crystal & symmetry & system & method & remark & result \\
\hline
aluminum nitride (AlN) & - & strontium substitutional on aluminum, net magnetization 1 μB (q = 0), 0 μB (q = -1) & HSE06 & the carrier changes its orbital on the way; from an extrapolated curve; such barriers missed their lab check, and real ones can be far lower & classical h⁺ capture barrier (CCD curve crossing, q_initial = -1) 0.10 eV \\
N_O near the a-Al2O3/a-InGaZnO4 interface & - & 6.6 Å from interface 2 in a-InGaZnO4, coordinated by 2 Ga, 1 In and 1 Zn & HSE06 & one site in one model & spin-only total magnetic moment of the supercell, charge state -1 0.00 μ_B; shortest interatomic distance from the N atom to a bonded neighbour, Ga, charge state -1 1.885 Å; IAO charge of the N atom, charge state -1 -1.09 e \\
SiClF2* on Si/Ti-terminated Ti5Si3(0001) & - & - & rev-vdW-DF2 & the program warned about an electronic state & sum of net atomic Bader charges over the adsorbate -0.85 e; change in work function due to adsorption of one adsorbate per 1.44 nm² 0.25 eV; top harmonic vibrational frequency of the adsorbed species 822 cm⁻¹ \\
zinc-blende BP & F-43m & Ta on B's site, charge +2, Ta relaxed off the site & PBEsol (partly with r2SCAN force constants) + T-matrix & not checked against measurements; from a small supercell, whose images affect the defect strongly & lowest-lying phonon scattering resonance frequency, phase-shift derived, sharp or broad 3.0 THz \\